Calculations on WMoCr (I4mm) with DFT-r2SCAN yield a spectral reflectance R(λ) at 450 nm of 60 %, a spectral reflectance R(λ) at 550 nm of 60 %, a spectral reflectance R(λ) at 633 nm of 58 % and a spectral reflectance R(λ) at 650 nm of 57 %.

Calculations on ZrWO4 (I41/amd) with r2SCAN+U yield a main component Vzz of the EFG tensor at Zr of 1.38 ×10²¹ V/m², an electric field gradient asymmetry η at the zirconium nucleus of 0.00, a Zr quadrupolar coupling magnitude of 5.88 MHz, a Zr NQR frequency ν_NQR (highest line) of 1.76 MHz, a main component Vzz of the EFG tensor at W of -3.81 ×10²¹ V/m² and an electric field gradient asymmetry η at the tungsten nucleus of 0.00.

Calculations on Ca2CuAg (P4/mmm) with DFT-r2SCAN yield a position of the reflectivity dip of 420 nm and a reflectivity at the dip wavelength of 40 %.

With DFT-r2SCAN, we obtain for Mg3Zn2In2 (C2/m) a ρ × λ (worst axis) of 13.3 ×10⁻¹⁶ Ω m².

Calculations on CdCo2F6 (P-31m) with r2SCAN+U yield a heat of formation of -2.39 eV atom⁻¹.

Calculations on TbRuB2 (Pnma) with DFT-r2SCAN yield a heat of formation of -0.65 eV atom⁻¹.

With DFT-r2SCAN, we obtain for Mg3Ga3Sn (P63/m) a mean atoms-in-molecules (AIM) basin volume for Mg of 7.6 Å³, a mean atoms-in-molecules (AIM) basin volume for Ga of 23.8 Å³ and a mean atoms-in-molecules (AIM) basin volume for Sn of 46.7 Å³.

With DFT-r2SCAN, we obtain for Sr5(BO3)3F (Pnma) a mh* along a of 5.4 mₑ.

Calculations on La3RhPt8 (R-3m) with DFT-r2SCAN yield a number of electrons in occupied 5d states per La atom of 2.1, a lanthanum 5d band centre (filled states only, Fermi level at zero) of -3.30 eV, a number of electrons in occupied 4f states per La atom of 0.2, a lanthanum 4f band centre (filled states only, Fermi level at zero) of -2.37 eV, a number of electrons in occupied 4d states per Rh atom of 8.3 and a rhodium 4d band centre (filled states only, Fermi level at zero) of -2.39 eV.

With r2SCAN+rVV10, we obtain for As2Se (P-3m1) an ε″ (interband, 0.5 eV) of 19, an ε″ (interband, 0.75 eV) of 14, an ε″ (interband, 1 eV) of 15, an ε″ (interband, 1.25 eV) of 16, an ε″ (interband, 1.5 eV) of 21 and an ε″ (interband, 2 eV) of 32.

With DFT-r2SCAN, we obtain for RbScCr2O8 (Pnma) an electron effective mass along the b axis of 2.7 mₑ and an electron mass parallel to the c-axis of 3.2 mₑ.

With r2SCAN+rVV10, we obtain for Ba3N2 (P-3m1) a ρ × λ (worst axis) of 337 ×10⁻¹⁶ Ω m² and a spin polarization of the current of -52 %.

With DFT-r2SCAN, we obtain for CaY2Au2 (P4/mbm) a stiffness coefficient c11 of 76.1 GPa, a stiffness coefficient c12 of 71.2 GPa, a stiffness coefficient c13 of 58.8 GPa, a stiffness coefficient c33 of 86.4 GPa, a stiffness coefficient c44 of 22.7 GPa and a stiffness coefficient c66 of 9.9 GPa.

With r2SCAN with spin–orbit coupling, we obtain for K3Ta3Si2O13 (P-62m) a band gap Eg including spin-orbit coupling (r2SCAN) of 3.55 eV. When K3Ta3Si2O13 (phase not stated) is measured, the band gap is 4.1 eV (powder).

With r2SCAN shifted to the HSE06 gap, we obtain for MgPuF6 (Fm-3m) a photon energy at which the direct absorption coefficient reaches 10 μm⁻¹ of 7.73 eV, an α_direct at λ = 589 nm of 0.00 per μm and a η_max of an ideal 0.5 μm thick solar cell (direct transitions only) of 0.1 %.

Calculations on orthorhombic Ca2Si (Pnma) with GW (G0W0@r2SCAN) yield a calculated Eg of 0.90 eV. Experiment gives it a band gap of 0.9 eV (298 K, from conductivity slope or optical absorption edge, not stated which).